r2SCAN meta-GGA gives an O atom (bonded to 2 Ga and 1 Zn; to 2 Ga and 2 Zn without the defect; 3.43 Å from the defect) at an O vacancy (charge +2; the missing O was bonded to 2 Ga and 1 Zn; nearest metals Zn at 2.1 Å, Ga at 2.1 Å, Ga at 2.5 Å, Ga at 3.1 Å and Ga at 3.7 Å) in amorphous Ga-Zn-O with Ga:Zn = 1:1 (remark: not checked against measurements; a learned potential made the glass; includes a lasting rearrangement of the glass; without the cell's charged background, about 0.2 eV higher per unit of positive charge; with the core hole its sign may differ) an initial-state contribution to the O 1s binding energy shift from the average over O atoms in the defect-free film of 0.10 eV and an initial-state O 1s core-level binding energy shift relative to the same atom in the defect-free structure of -0.69 eV. r2SCAN meta-GGA gives an O atom (bonded to 1 In, 1 Ga and 2 Zn; 2.90 Å from the defect) at an O vacancy (charge +2; the missing O was bonded to 1 In, 2 Ga and 1 Zn; nearest metals In at 2.1 Å, Zn at 2.3 Å, Ga at 2.4 Å, Ga at 2.4 Å and In at 2.8 Å) in a-InGaZnO (In:Ga:Zn = 1:3:2) (remark: not checked against measurements; a learned potential made the glass; without the cell's charged background, about 0.2 eV higher per unit of positive charge; with the core hole its sign may differ) an initial-state contribution to the O 1s binding energy shift from the average over O atoms in the defect-free film of 0.32 eV and an initial-state O 1s core-level binding energy shift relative to the same atom in the defect-free structure of 0.04 eV. r2SCAN meta-GGA predicts that an O atom (bonded to 1 Ga and 2 Zn; 3.48 Å from the defect) (the higher in shift of 2 such) at interstitial H (charge -1; as a hydroxyl; nearest metals Zn at 2.3 Å, Ga at 2.4 Å, Ga at 2.5 Å, Ga at 2.7 Å and Ga at 2.8 Å) in amorphous Ga-Zn-O with Ga:Zn = 2:1 (remark: not checked against measurements; a learned potential made the glass; metals trap two of the electrons; includes a lasting rearrangement of the glass; without the cell's charged background, about 0.2 eV higher per unit of positive charge; with the core hole its sign may differ) has an initial-state contribution to the O 1s binding energy shift from the average over O atoms in the defect-free film of 0.11 eV and an initial-state O 1s core-level binding energy shift relative to the same atom in the defect-free structure of 0.05 eV. r2SCAN meta-GGA gives an O atom (bonded to 1 In and 2 Ga; 3.22 Å from the defect) at an O vacancy (charge 0; the missing O was bonded to 3 Ga; nearest metals Ga at 1.5 Å, Ga at 1.7 Å, Ga at 1.9 Å, Ga at 3.6 Å and Ga at 3.6 Å) in amorphous In-Ga oxide (In:Ga = 1:5) (remark: not checked against measurements; a learned potential made the glass; with the core hole its sign may differ) an initial-state contribution to the O 1s binding energy shift from the average over O atoms in the defect-free film of -0.09 eV and an initial-state O 1s core-level binding energy shift relative to the same atom in the defect-free structure of -0.03 eV.